Task: estimate the HSE06 hybrid DFT result for neutral Va_Co in TaMoRh3Co3 (P-6m2) (24-atom supercell, referenced to the pure elements) (remark: doubtful: it includes the strain energy of another functional's geometry).
Answer: defect formation energy 1.43 eV

Task: estimate the r2SCAN meta-GGA result for a neutral In vacancy in Ba2Pd3In (R-3m) (24-atom cell, from the pure elements).
Answer: defect formation energy 1.52 eV

Q: What does DFT (PBEsol) give for neutral Va_Pt (4-fold site) in Ba2Pt3AuGa4 (P-4m2) (30-atom supercell, referenced to the pure elements)?
A: The defect formation energy is 1.33 eV.

Q: What does PET-OMat-S (machine-learned potential) give for neutral Ag_Zr in MgZrPdAg (F-43m) (32-atom supercell, referenced to the pure elements)?
A: The defect formation energy is 0.62 eV.

Q: What does r2SCAN meta-GGA give for a neutral Ir vacancy in IrCu7 (P4/mmm) (32-atom cell, Cu-rich)?
A: The defect formation energy is 1.18 eV.

Q: What does optB86b-vdW give for neutral Va_Ta in NaBa3Ta2O9 (P-3m1) (45-atom supercell, referenced to the pure elements) (remark: doubtful: it includes the strain energy of another functional's geometry)?
A: The defect formation energy is 15.86 eV.

Q: What does HSE06 hybrid DFT give for neutral Va_Al (next to 2 Al, 4 As and 2 Sb) in ordered AlAs0.5Sb0.5 (Cm) (32-atom supercell, referenced to the pure elements) (remark: doubtful: it includes the strain energy of another functional's geometry)?
A: The defect formation energy is 0.96 eV.

Task: estimate the HSE06 hybrid DFT result for neutral As_i in AgNi2AsO6 (R3) (40-atom supercell, referenced to the pure elements) (remark: doubtful: two programs disagree under PBEsol).
Answer: defect formation energy -5.22 eV

Q: What does MACE-MPA-0 (machine-learned potential) give for neutral Al_Ni in Nb2NiAl3 (P6_3/mmc) (36-atom supercell, referenced to the pure elements)?
A: The defect formation energy is 0.84 eV.

Task: estimate the r²SCAN+rVV10 result for a neutral Bi vacancy (7-fold site) in MnBi2S4 (C2/m) (28-atom cell, from the pure elements) (remark: not the ground state; doubtful: it includes the strain energy of another functional's geometry).
Answer: defect formation energy 2.70 eV

Task: estimate the PET-OMAD-S (machine-learned potential) result for neutral S_Pt (site 4 of 5) in ordered PtS0.8SeTe0.2 (P3m1) (45-atom supercell, referenced to the pure elements) (remark: doubtful: it includes the strain energy of another functional's geometry).
Answer: defect formation energy 1.94 eV

Q: What does SevenNet-l3i5 (machine-learned potential) give for a neutral C vacancy (next to 1 Ti and 5 Zr) in Zr2TiC2 (C2/m) (30-atom cell, from the pure elements)?
A: The defect formation energy is 1.91 eV.

Task: estimate the HSE06+D3(BJ) result for neutral Va_I (2-fold site) in AlBrI2 (Cm) (36-atom supercell, referenced to the pure elements) (remark: doubtful: it includes the strain energy of another functional's geometry).
Answer: defect formation energy 4.33 eV

Task: estimate the r2SCAN meta-GGA result for a neutral Pt vacancy (11-fold site) in LaPt6Ga4 (P-6m2) (33-atom cell, from the pure elements).
Answer: defect formation energy 1.37 eV

Q: What does PET-OMat-S (machine-learned potential) give for neutral Ni_i in NiSn2 (Fm-3m) (Ni-rich limit, 24-atom supercell)?
A: The defect formation energy is 0.58 eV.

Q: What does SOGGA give for neutral In_As (next to 4 Al) in InGa2Al3As6 (Pmm2) (24-atom supercell, referenced to the pure elements) (remark: doubtful)?
A: The defect formation energy is 3.16 eV.

Q: What does PET-OMat-S (machine-learned potential) give for a neutral Ge-on-As antisite in Sc10Ge3As3 (P-62m) (32-atom cell, from the pure elements)?
A: The defect formation energy is 0.68 eV.

Q: What does HSE06 hybrid DFT give for neutral Va_Y in Y3Mn3S8 (R-3m) (28-atom supercell, referenced to the pure elements) (remark: not the ground state; doubtful: it includes the strain energy of another functional's geometry)?
A: The defect formation energy is 9.52 eV.

Q: What does HSE06 hybrid DFT give for a neutral Mg vacancy in Mg2Zn5Te7 (Imm2) (28-atom cell, from the pure elements) (remark: doubtful: it includes the strain energy of another functional's geometry)?
A: The defect formation energy is 4.22 eV.

Q: What does DFT (PBEsol) give for neutral Va_Ac in AcScO3 (R-3c) (40-atom supercell, referenced to the pure elements)?
A: The defect formation energy is 12.10 eV.

Task: estimate the DFT (PBEsol) result for a neutral Nb vacancy (site 3 of 3) in Nb3V2C2N3 (P3m1) (40-atom cell, from the pure elements).
Answer: defect formation energy 4.16 eV

Task: estimate the HSE06 hybrid DFT result for neutral Va_Bi (next to 5 O) in AgBi2O3F (P2_1/m) (28-atom supercell, referenced to the pure elements) (remark: doubtful: it includes the strain energy of another functional's geometry).
Answer: defect formation energy 6.84 eV

Q: What does r2SCAN meta-GGA give for a neutral Al-on-As antisite (site 1 of 2) in In2Al3As4Sb (I-4m2) (30-atom cell, from the pure elements)?
A: The defect formation energy is 3.24 eV.

Q: What does PET-OMat-S (machine-learned potential) give for neutral Be_W in C14 Be2W (W-rich limit, 36-atom supercell)?
A: The defect formation energy is 2.89 eV.

Q: What does HSE06 hybrid DFT give for neutral Mn_Cr in Mn2Cr3AlSe8 (R-3m) (28-atom supercell, referenced to the pure elements) (remark: doubtful: it includes the strain energy of another functional's geometry)?
A: The defect formation energy is 0.76 eV.

Task: estimate the TM result for neutral O_i in Nb6SnS8 (P-3) (30-atom supercell, referenced to the pure elements) (remark: doubtful: it includes the strain energy of another functional's geometry).
Answer: defect formation energy -2.20 eV

Task: estimate the HSE06 hybrid DFT result for a neutral As vacancy (site 2 of 2) in La8As4PSe3 (R-3m) (32-atom cell, from the pure elements) (remark: doubtful: it includes the strain energy of another functional's geometry).
Answer: defect formation energy 4.40 eV

Q: What does r2SCAN meta-GGA give for neutral P_i in NiAs-type aluminum monophosphide (P6_3/mmc) (P-rich limit, 48-atom supercell)?
A: The defect formation energy is 2.63 eV.

Task: estimate the rev-vdW-DF2 result for a neutral Se interstitial in Ca2Al2Se5 (P-3m1) (36-atom cell, from the pure elements).
Answer: defect formation energy 1.36 eV

Task: estimate the MS0 result for neutral H_i in RbO4Br (Pnma) (48-atom supercell, referenced to the pure elements) (remark: doubtful: it includes the strain energy of another functional's geometry).
Answer: defect formation energy -0.68 eV

Task: estimate the TM result for neutral Nb_W in Nb4WC2N3 (P-6m2) (40-atom supercell, referenced to the pure elements) (remark: doubtful: it includes the strain energy of another functional's geometry).
Answer: defect formation energy -2.05 eV

Q: What does DFT-LDA give for neutral Va_Sc (site 3 of 3) in Sc5N4 (R-3m) (N-rich limit, 36-atom supercell) (remark: doubtful: it includes the strain energy of another functional's geometry)?
A: The defect formation energy is 2.25 eV.